Computed values

rev-vdW-DF2 gives Ti(CH3CH(CH3)O)4 adsorbed on Si/Ti-terminated C54-TiSi2(131) (axes a < b < c) a ZPE change on adsorption of 0.03 eV, an adsorbate net charge from Bader charge analysis of -0.38 e, a work function change upon adsorption at one adsorbate per 1.84 nm² of -0.63 eV and an ω_max of the adsorbate (harmonic) of 3042 cm^-1.
rev-vdW-DF2 gives TiCl3/Ti5Si3(0001) with mixed Si/Ti termination (remark: the program warned about an electronic state) a ZPE change on adsorption of 0.02 eV, an adsorbate net charge from Bader charge analysis of -0.58 e, a work function change upon adsorption at one adsorbate per 1.44 nm² of 0.24 eV and an ω_max of the adsorbate (harmonic) of 283 cm^-1.